We ran r²SCAN+rVV10 on tetragonal Cd2PCl [I-42d, no. 122] and found that its electron density-of-states effective mass is 0.17 mₑ, its effective density of states for electrons at T = 300 K is 1.8e+18 cm^-3, its energy difference between the first and second conduction bands is 1.82 eV, its hole effective mass is 1.8 mₑ, its DOS effective mass m*_DOS (holes) is 4.9 mₑ and its effective DOS N_v (T = 300 K) is 2.8e+20 cm^-3. We ran r²SCAN+rVV10 on La4NBrCl4 [C2/m] and found that its CIELAB lightness is 61, its a* (CIELAB colour) is 19, its b* coordinate in CIELAB colour space is 32 and its C* is 37. We ran r²SCAN on tetragonal Ni14VSb [P4/mmm, no. 123] and found that its magnetic moment on the vanadium atom is -0.96 μB. We ran r²SCAN+rVV10 on NH4Te2 [I-42m] and found that its Drude plasma frequency is 6.70 eV, its root-mean-square Fermi velocity is 15.2 ×10⁵ m/s, its ρ·λ is 17.8 ×10⁻¹⁶ Ω m², its minimum plasma frequency is 0.31 eV, its max. plasma freq. is 8.20 eV and its ρ × λ (best axis) is 11.9 ×10⁻¹⁶ Ω m². We ran HSE on gamagarite (Ba2FeV2O9H) and found that its theoretical energy band gap is 3.9 eV. When orthorhombic Ga3PSe3 [Pmn2_1, no. 31] is calculated with r²SCAN, the C44 is 33.6 GPa, the C55 is 38.6 GPa and the C66 is 14.0 GPa. When Ba2NBr [R3m] is calculated with r²SCAN+rVV10, the mean atomic volume is 28 Å³/atom. When Ho2ReO5 [I4/m] is calculated with r²SCAN shifted to the HSE06 gap (remark: 4f levels left out), the theoretical E_onset − E_g is 0.08 eV, the E_onset (direct absorption, α = 10/μm) is 3.73 eV, the absorption coefficient at 589 nm from direct transitions is 1.7 per μm and the ideal solar cell efficiency for a 0.5 μm thick absorber with direct absorption only is 19.0 %. When monoclinic KHSO5·H2O [C2/c, no. 15] is calculated with HSE, the theoretical smallest direct gap is 7.16 eV and the theoretical band-gap energy (incl. SOC) is 7.14 eV. When triclinic C24H32N2O4 [P-1, no. 2] is calculated with r²SCAN+rVV10, the closest H–O contact distance is 1.03 angstrom, the closest C–H contact distance is 1.08 angstrom, the closest C–N contact distance is 1.28 angstrom, the closest C–O contact distance is 1.33 angstrom and the shortest C–C distance is 1.38 angstrom. When tetragonal SnIn2IrBr [P4/mmm, no. 123] is calculated with r²SCAN+rVV10, the mean atomic volume is 27 Å³/atom. When orthorhombic Tl4AtBr3 [Cmmm, no. 65] is calculated with HSE, the theoretical energy band gap is 2.4 eV. When monoclinic ZrEuI6 [C2/c, no. 15] is calculated with r²SCAN+rVV10, the magnetic moment is 0.9 μ_B/atom. When tetragonal Sn2Pd9Cr [P4/mmm, no. 123] is calculated with r²SCAN, the Cr 3d orbital occupancy per atom is 4.8, the DOS-weighted average of E − E_F over occupied Cr 3d states is -1.80 eV, the Pd 4d orbital occupancy per atom is 9.4, the DOS-weighted average of E − E_F over occupied Pd 4d states is -2.78 eV, the Sn 5s orbital occupancy per atom is 1.4 and the DOS-weighted average of E − E_F over occupied Sn 5s states is -7.76 eV. When Ba2SrHf2O7 [I4/mmm] is calculated with r²SCAN, the Ba 5p orbital occupancy per atom is 5.9, the barycentre of the filled part of the Ba 5p band referenced to the valence band edge E_v is -10.66 eV, the Hf 5d orbital occupancy per atom is 1.8, the barycentre of the filled part of the Hf 5d band referenced to the valence band edge E_v is -2.74 eV, the O 2p orbital occupancy per atom is 5.1 and the barycentre of the filled part of the O 2p band referenced to the valence band edge E_v is -1.58 eV. We ran r²SCAN+rVV10 on triclinic VAgP2Se6 [P1, no. 1] and found that its C11 is 90.5 GPa, its C12 is 37.2 GPa, its C13 is 8.3 GPa, its C22 is 94.1 GPa, its C23 is 9.6 GPa and its C33 is 32.7 GPa. We ran r²SCAN+rVV10 on monoclinic InPb2TlCl8 [P2/m, no. 10] and found that its In 5s orbital occupancy per atom is 0.8, its barycentre of the filled part of the In 5s band referenced to the valence band edge E_v is -6.91 eV, its In 5p orbital occupancy per atom is 1.4, its Cl 3p orbital occupancy per atom is 5.4 and its barycentre of the filled part of the Cl 3p band referenced to the valence band edge E_v is -2.12 eV. When monoclinic ScNa2RbCl6 [C2, no. 5] is calculated with HSE, the theoretical smallest direct gap is 5.85 eV and the theoretical band-gap energy (incl. SOC) is 5.83 eV. When RbTlFe2I8 [C2/m] is calculated with r²SCAN+U+rVV10, the maximum spin moment within an atomic sphere is 3.82 μB. When tetragonal Ag4ZrMg3 [P4/mmm, no. 123] is calculated with r²SCAN, the Drude plasma frequency is 6.14 eV, the root-mean-square Fermi velocity is 8.36 ×10⁵ m/s, the ρ·λ is 11.3 ×10⁻¹⁶ Ω m², the minimum plasma frequency is 5.22 eV, the max. plasma freq. is 6.56 eV and the ρ × λ (best axis) is 9.84 ×10⁻¹⁶ Ω m². We ran r²SCAN on tetragonal GaNi3Ca2As4 [P-4m2, no. 115] and found that its reflection dip wavelength λ_dip is 540 nm and its reflectance at the dip is 35 %. We ran r²SCAN on monoclinic BiMg3Sc4 [C2/m, no. 12] and found that its formation energy per atom is -0.2 eV per atom. When GdCu2ScO4 [P-3m1] is calculated with r²SCAN, the magnetic moment is 0.0 μ_B/atom. When monoclinic C5H10F2N2 [C2/c, no. 15] is calculated with r²SCAN+rVV10, the E above hull is 262 meV per atom, the cohesive energy E_c is 4.24 eV per atom and the volumetric mass density is 1.48 g/cm^3.